Calculated properties

| crystal | theory | remark | hole effective mass mh* harmonically averaged over directions [m_e] |
|---|---|---|---|
| scheelite-type CaSeO4 | SCAN | doubtful | 5.941 |